* C5H3CdN5O2 (P2_1/c): r²SCAN+rVV10 CB effective mass m_n* within the layers 12 m_e, electron DOS effective mass 8.5 m_e, 300 K effective density of conduction-band states N_C 6.3e+20 per cm³, spacing of the two lowest CBs 0.00 eV, effective mass of a hole (m*_h) 7.4 m_e, m_h* (∥ layers) 5.3 m_e
* PaLa2Rb2S6 (C2/m): r²SCAN+rVV10 shifted to the HSE06 gap long-wavelength refractive index 2.08, clamped-ion dielectric permittivity ε(∞) 4.32, optical constant n at 589 nm 2.48, long-wavelength birefringence 0.178, optical anisotropy Δn (589 nm) 0.614, photon energy hν at the 1 per micron onset of direct absorption 2.06 eV
* V2SrO5 (Pmmn): r²SCAN+U Pugh's ratio B/G 1.55, longitudinal speed of sound 5.60 km s⁻¹, shear-wave speed c_s 3.30 km s⁻¹, average elastic wave velocity v_m 3.65 km s⁻¹, Θ_D 459 K, theoretical minimum κ_L 1.2 W/(m K)
* In4SrS7 (Pmmn): r²SCAN+rVV10 avg. Bader charge (Sr) 1.63 e, avg. Bader charge (In) 1.37 e, avg. Bader charge (S) -1.02 e